First-principles data

Randomly distributed Cu_Al substitutional defects in Cu2Al3 (P-3m1, #164) (concentration 10% on the aluminum sublattice, 6.0 per 100 sites overall) was studied in LDA on PBEsol geometries, where its density of states at the Fermi level equals 0.25 states/(eV atom). Within GGA-PBEsol, randomly distributed Pd_Al substitutional defects in Al3Sc (Pm-3m, #221) (concentration 16% on the aluminum sublattice, 12.0 per 100 sites overall) is found to have a density of states at the Fermi level of 0.43 states/(eV atom).